Calculated properties

At the r2SCAN molecular dynamics level, the recoil ejection of Al from the surface of O/Al(111) at a coverage of 10.9 atoms/nm² (kick along the outward normal to the Al atom, which has 9 Al-Al and 3 Al-O bonds to the surface and lies 0.68 Å below the highest atom, 0.83 nm² cell at 0 K, one trajectory after a recoil of 9.519 eV) shows a kinetic energy of the Al along the normal (at 6.62 fs) of 8.90 eV, a kinetic energy of the Al along the normal (at 13.46 fs) of 8.50 eV, a kinetic energy of the Al along the normal (at 19.24 fs) of 8.30 eV, a kinetic energy of the Al along the normal (at 26.53 fs) of 6.48 eV, a kinetic energy of the Al along the normal (at 33.54 fs) of 4.90 eV and a kinetic energy of the Al along the normal (at 43.32 fs) of 3.47 eV.